{"compound": "vacuum-separated Hf0.5Zr0.5O2 (001) slab containing 4 cation planes and constructed from the non-centrosymmetric orthorhombic structure (space group Pca2_1)", "system": "bare slab with optimized in-plane lattice, c as the polar axis, Hf planes alternating with Zr planes, areas and positive/negative faces defined as cut", "method": "r²SCAN+rVV10", "remark": "not checked against measurements; the film left that phase as it relaxed, and what it became depends on the search; rough", "triplet energy relative to the singlet [eV]": 5.3}